Calculated properties

Formula	Functional	abs(ε_barrier) [%]
AlGaIn2As4 on AlGaAsSb at +0.25% strain, cation first	PBEsol	0.659
Al4AsSb3 on In2PAs at −1% strain, anion first	PBEsol	1.90
cation-first GaInPSb-on-InAs heterojunction at a strain of −0.5%	PBEsol	1.17
SiGe/Si with Ga–Sb pairs at +1.5% strain	PBEsol	0.702
cation-first InP-on-Ga3InAs4 heterojunction at a strain of +2.5%	PBEsol	0.560
Si3Ge5 on Ge under a strain of −0.6%	PBEsol	1.01
anion-first junction between AlGaP2 and underlying GaP held at +1.4% strain	PBEsol	1.10
AlP on SiGe3 at −0.5% strain, cation first, with As–Zn pairs	PBEsol	2.13
cation-first MgZnSeTe-on-Ga3InPAs3 heterojunction at a strain of +2.25%	PBEsol	2.96
cation-first GaInAsSb-on-InAs heterojunction at a strain of +1%	PBEsol	0.876
MgZn2CdSe4 on InAs at −0.5% strain, cation first	PBEsol	4.04
cation-first InAs-on-AlGa3Sb4 heterojunction at a strain of +0.25%	PBEsol	0.851